Computed values

rev-vdW-DF2//r2SCAN+rVV10 gives the reaction O-Hf(C5H5)(NMe2)2* + H2O + H2O → O-Hf(C5H5)(NMe2)(OH)* + HNMe2 + H2O (co-reactant's ligand exchange; following O-H* + HfCp(NMe2)3 → O-Hf(C5H5)(NMe2)2* + HNMe2; the grafted Hf is bonded to one O of the surface) on α-cristobalite SiO2(101) terminated by 4.9 non-geminal single silanol groups per nm² (1.63 nm² surface cell) (remark: r2SCAN+rVV10 missed its lab check on barriers) an Ea (relative to the adsorbed state) of 0.04 eV, an ETS − E(separated reactants) of -0.46 eV, a reverse activation energy from the adsorbed products of 0.81 eV and an overall reaction barrier, maximum energy rise from any state to a subsequent state, including product desorption of 0.76 eV.